Simulation summary

When the S(Te) defect (4-fold site) in K₆InTe₄Cl in P6₃mc (1-in-16 replacement) is calculated with GAM, the computed widest gap near the Fermi level is 2.020 eV and the computed gap between filled and empty levels is 2.020 eV.
We ran HSE06 on the (100) face of GaAl₄P₂As₃ in Imm2 (thickness t = 5.9 Å) and found that its ionization energy is 5.86 eV.
When LuSF in R-3m is calculated with HSE06, the computed band gap is 3.41 eV.
When the (010) face of MgSc₅N₆ in C2/m (thickness t = 14.2 Å) is calculated with r2SCAN, the density of states within about 0.2 eV of the Fermi level is 0.332 states/eV per atom.